Au4Zn3 [I4/mmm]
functional: PET-OMat-S (machine-learned potential)
second-order elastic constant C11: 90.32 GPa
second-order elastic constant C12: 94.51 GPa
second-order elastic constant C13: 101.2 GPa
second-order elastic constant C33: 154.2 GPa
second-order elastic constant C44: 20.29 GPa

MgIr2Sn2 [P-3m1]
functional: HSE06
lowest zone-center optical phonon frequency (negative if imaginary): 82.35 cm^-1

HgCd₂Mg₂Te₅ [R3m, no. 160], under 1.5 GPa
functional: r²SCAN
remark: without LO-TO splitting
top zone-centre optical mode: 283 cm^-1

BiCa₄Se₂I [I4/mmm, no. 139], in the unit cell of Ca₄BiTe₂I
functional: r²SCAN
calculated electronic band gap: 1.67 eV